{"compound": "amorphous Si3N4 with 4.3 NH2 and 4.3 NH per nm²", "system": "reaction C2H2N3* + H2O → triazole + OH* at a full inhibitor layer of 1,2,4-triazole (bound by triazole + NH2* → C2H2N3* + NH3; 3.4 per nm²), 1.16 nm² cell, gas at 10 Pa", "method": "transition-state theory on HSE06-D3(BJ)//r2SCAN+rVV10", "remark": "r2SCAN+rVV10 missed its lab check on layers' densities and losses; a higher saddle may lie on the way; a lower path may exist; its edge-sharing tetrahedra may be unusually reactive; one patch of a glass that a learned potential made; the loss may only thin the layer; the slab has a lower form", "log10 of the net rate per site in s⁻¹ at 150 °C, ignoring competing reactions": -20.8, "log10 of the net rate per site in s⁻¹ at 250 °C, ignoring competing reactions": -16.9, "log10 of the net rate per site in s⁻¹ at 350 °C, ignoring competing reactions": -14.2, "log10 of the net rate per site in s⁻¹ at 450 °C, ignoring competing reactions": -12.2}
{"compound": "clean ruthenium (0001) surface", "system": "reaction [C3H4F3S]* + Hf(NMe2)4 → NMe2* + [C3H4F3S]Hf(NMe2)3 (Hf(NMe2)4 = tetrakis(dimethylamido)hafnium) at a full inhibitor layer of CF3C2H4SH (bound by CF3C2H4SH → C3H4SF3* + ½ H2; 5.7 per nm²), 10 Pa gas pressure, 1.57 nm² cell", "method": "transition-state theory on r2SCAN+rVV10", "remark": "not checked against measurements; a surface atom is drawn up, over an unknown barrier; an inhibitor lifts off the surface, over an unknown barrier; from a constrained structure, not a true saddle; the final products' energy is unknown; with estimated vibrations", "log10 of the net rate per site in s⁻¹ at 150 °C, ignoring competing reactions": -95.8, "log10 of the net rate per site in s⁻¹ at 250 °C, ignoring competing reactions": -78.8, "log10 of the net rate per site in s⁻¹ at 350 °C, ignoring competing reactions": -67.2}
{"compound": "amorphous HfO2 surface with an OH density of 6.7 nm⁻²", "system": "reaction O-[C3H9Si]* + ZnEt2 → O-ZnEt* + [C3H9Si]Et (ZnEt2 = diethylzinc) at a full inhibitor layer of (dimethylamino)trimethylsilane (bound by SiMe3(NMe2) + H* → SiC3H9* + C2H7N; 2.5 per nm²), less one molecule per cell,, 10 Pa gas pressure, 1.19 nm² cell", "method": "transition-state theory on r2SCAN+rVV10", "remark": "not checked against measurements; one patch of a glass that a learned potential made; with estimated vibrations", "log10 of the net rate per site in s⁻¹ at 150 °C, ignoring competing reactions": -13.6, "log10 of the net rate per site in s⁻¹ at 250 °C, ignoring competing reactions": -11.2, "log10 of the net rate per site in s⁻¹ at 350 °C, ignoring competing reactions": -9.5}
{"compound": "amorphous SiO2 surface with an OH density of 4.1 nm⁻²", "system": "reaction O-H* + AlHMe2 → O-AlHMe* + CH4 (AlHMe2 = hydridodimethylaluminium), 10 Pa gas pressure, 1.45 nm² cell", "method": "transition-state theory on ωB97M-V//r2SCAN+rVV10", "remark": "r2SCAN+rVV10 missed its lab check on sticking probabilities; one patch of a glass that a learned potential made; the slab has a lower form", "log10 of the net rate per site in s⁻¹ at 150 °C, ignoring competing reactions": 4.5, "log10 of the net rate per site in s⁻¹ at 250 °C, ignoring competing reactions": 4.5, "log10 of the net rate per site in s⁻¹ at 350 °C, ignoring competing reactions": 4.3, "log10 of the net rate per site in s⁻¹ at 450 °C, ignoring competing reactions": 3.8}
{"compound": "bare W(110)", "system": "reaction Hf(NMe2)4 → Hf(NMe2)3* + NMe2* (Hf(NMe2)4 = tetrakis(dimethylamido)hafnium) at a full inhibitor layer of butyltrihydroxysilane (bound by Si(nBu)(OH)3 → SiC4H11O3* + ½ H2; 5.4 per nm²), less one molecule per cell,, 1.48 nm² cell, gas at 10 Pa", "method": "transition-state theory on r2SCAN+rVV10", "remark": "not checked against measurements; from a constrained structure, not a true saddle; the final products' energy is unknown; the inhibitors move aside, over an unknown barrier; the reference layer relaxed to a lower form; with estimated vibrations", "log10 of the net rate per site in s⁻¹ at 150 °C, ignoring competing reactions": -61.4, "log10 of the net rate per site in s⁻¹ at 250 °C, ignoring competing reactions": -51.0, "log10 of the net rate per site in s⁻¹ at 350 °C, ignoring competing reactions": -43.9}
{"compound": "clean TiN(100)", "system": "reaction Mo(cht)(CO)3 → C10H7MoO3* + H* (by C-H scission, on the surface's metal atoms; Mo(cht)(CO)3 = tricarbonyl(cycloheptatriene)molybdenum) at a full inhibitor layer of 3-hexyne (bound by hexyne → C6H9* + ½ H2; 2.8 per nm²), less one molecule per cell,, 10 Pa gas pressure, 1.78 nm² cell", "method": "transition-state theory on rev-vdW-DF2//r2SCAN+rVV10", "remark": "not checked against measurements; assumes that the H is carried off; from a constrained structure, not a true saddle; its electronic state is in doubt; other bonds change too; with estimated vibrations", "log10 of the net rate per site in s⁻¹ at 150 °C, ignoring competing reactions": -9.8, "log10 of the net rate per site in s⁻¹ at 250 °C, ignoring competing reactions": -8.5, "log10 of the net rate per site in s⁻¹ at 350 °C, ignoring competing reactions": -7.7}
{"compound": "amorphous Al2O3 surface with an OH density of 7.2 nm⁻²", "system": "reaction [C6H6N]* + GaCl3 → Cl* + [C6H6N]GaCl2 at a full inhibitor layer of aniline (bound by aniline + OH* → C6H6N* + H2O; 4.5 per nm²), 10 Pa gas pressure, 1.11 nm² cell", "method": "transition-state theory on r2SCAN+rVV10", "remark": "not checked against measurements; an unconfirmed saddle; one patch of a glass that a learned potential made; the slab has a lower form; with estimated vibrations", "log10 of the net rate per site in s⁻¹ at 150 °C, ignoring competing reactions": -16.1, "log10 of the net rate per site in s⁻¹ at 250 °C, ignoring competing reactions": -13.4, "log10 of the net rate per site in s⁻¹ at 350 °C, ignoring competing reactions": -11.6}
{"compound": "Mo(110) with a (2×1) array of threefold-coordinated O adatoms at a coverage of 0.5 ML", "system": "reaction HfCp(NMe2)3 → Hf(C5H5)(NMe2)2* + NMe2* (HfCp(NMe2)3 = (cyclopentadienyl)tris(dimethylamido)hafnium), 10 Pa gas pressure, 1.12 nm² cell", "method": "transition-state theory on rev-vdW-DF2//r2SCAN+rVV10", "remark": "this method missed its lab check on sticking probabilities; a higher saddle may lie on the way; crowded by its periodic images; the product can fall back, so it assumes a further step that takes 1 s", "log10 of the net rate per site in s⁻¹ at 150 °C, ignoring competing reactions": 4.1}